DFT results

* Os (P6₃/mmc), (0001)[11̄00] shear loading, all other σij = 0: RPBE (remark: the same calculation in r2SCAN missed its lab check) ideal shear strength (ISS) taken as the first peak in true stress 22.2 GPa
* P-doped CdTe (F-43m, 9.0×10²⁰ cm⁻³, 6.25% of Te sites substituted), neutral dopant repeated periodically, cell clamped at the dopant-free r2SCAN+rVV10 lattice, SO coupling ignored: HSE06 on r2SCAN geometries (remark: not checked against measurements) shift of the valence band maximum on doping, referenced to the host atomic cores 0.098 eV, unfolded spectral weight of the valence band maximum 97 %, P share of the VB edge 6.2 %, CBM shift upon doping, with host-core alignment 0.021 eV, CBM spectral weight 99 %, P contribution to the conduction band minimum 3.3 %
* GaN, As_{N}–P_{N} center, spin-1/2 center with charge +1 and roughly C1 symmetry: PBEsol on HSE06 geometries summed spin population Σρ(As) 0.26 electrons, summed spin population Σρ(Ga) 0.20 electrons, summed spin population Σρ(N) 0.32 electrons, summed spin population Σρ(P) 0.23 electrons
* the reaction ScI3* → ScI2* + I* on Al/Sc-terminated Al3Sc(111) precovered with 5.2 C2H5 per nm², 1.16 nm² cell: r2SCAN+rVV10//rev-vdW-DF2 (remark: the same calculation in rev-vdW-DF2 missed its lab check on clean surfaces' barriers; the layer rearranges into a higher form than its reference, and a lower one may exist; getting through the layer probably has a higher barrier; only an estimate, as no saddle converged) forward barrier Ea,fwd, referenced to the adsorbed reactant 1.10 eV, transition-state energy referenced to the vapour-phase reactant -0.38 eV
* amorphous In-Ga-Zn oxide (In:Ga:Zn = 1:4:1), Ga atom (neighbours O at 1.85, 1.89 and 1.93 Å; H at 1.55 Å; nearest metal Zn at 3.10 Å; 1.55 Å from the defect) at an O vacancy holding two H (charge 0; as two H on metals; the missing O was bonded to 2 Ga and 1 Zn; nearest metals Ga at 1.8 Å, Ga at 2.4 Å, Zn at 2.6 Å, Ga at 3.0 Å and Ga at 3.6 Å): r2SCAN meta-GGA (remark: not checked against measurements; a learned potential made the glass; includes a lasting rearrangement of the glass; with the core hole its sign may differ) initial-state chemical shift of the Ga 1s binding energy from its mean in the defect-free film 0.13 eV, initial-state contribution to the Ga 1s binding energy shift, referenced to the same atom with no defect present 0.10 eV
* Ga interstitial in a-La₂Si₂O₇, charge state +2, EF at midgap, averaged over the lowest-energy site of each cell: PBEsol on r2SCAN geometries (remark: not checked against measurements; a learned potential made the glass) solution energy with bulk gallium as the reference state 0.58 eV, solution energy relative to a free gallium atom -2.49 eV
* tetragonal SrTiO3 (I4/mcm), Cu on Ti's site, net spin 1 μB at charge 0 and 2 μB at charge -1, in a metastable form at charge 0: HISS (remark: may be a broken-symmetry spin state; depends on the cell's size; may include a distortion of the host itself; such values missed their lab check) relaxation energy in charge state 0, from the equilibrium geometry of charge state -1 0.96 eV, Huang–Rhys factor in charge state 0, starting from the geometry of charge state -1 22, effective vibrational quantum ħΩ at charge 0 along the generalized coordinate Q between charge states 0 and -1 35 meV, effective vibrational quantum ħΩ at charge -1 along the generalized coordinate Q between charge states 0 and -1 36 meV
* MgZn3Se4 (P-43m), Pt on Zn's site, an ordered alloy: r2SCAN with HSE06 band edges (remark: a charge may not be stable) minimum stable charge q_min -2 e
* Zn_n cluster (n = 5) on silylated α-cristobalite SiO₂(101) (OSiMe3 coverage 2.4 nm⁻², OH coverage 2.4 nm⁻²), no chemical reaction with the support: r2SCAN+rVV10 (remark: this method missed its lab check; an atom lies within the surface; the flat form may be barely stable, or a saddle; the flat form isn't level) E_upright/heaped − E_flat -0.75 eV
* perovskite SrZrO3 with 2 Hf for Zr in 8 formula units, one quasi-random cell, stress-free, space group P21/m, pseudocubic axes a ≤ b ≤ c, single domain at 0 K and fixed strain: DFT-LDA (remark: not checked against measurements) differential permittivity along a averaged over fields from −1 to +1 MV/cm 33.6, ΔPa at E = 1 MV/cm 2.88 μC/cm2, a-axis stored energy density U at 1 MV/cm 1.45 J/cm³
* the aqueous equilibrium [Co(C2H6O7P2)(H2O)4]⁺ ⇌ [Co(C2H5O7P2)(H2O)3] + H2O + H⁺, ligand, in any protonation state: 1-hydroxyethane-1,1-diphosphonate: r2SCAN-D4/SMD//B3LYP-D4 with no outer waters and a literature proton hydration energy (remark: the same calculation in ωB97M-V/SMD missed its lab check; the method's mean absolute error on like measurements is 4.0 log units; a ligand is largely a radical, so the oxidation state is only formal) pKa (25 °C) 0.8
* Ta(110) with a terrace F density of 3.3 per nm², etch step *TaF2 + *F → TaF3(g) (the Ta is an adatom, and takes F from the terrace), surface area of 1.23 nm² per cell: RPBE//r2SCAN+rVV10 (remark: not checked against measurements) activation barrier 1.06 eV, reverse reaction barrier with an intermediate as the initial state 0.21 eV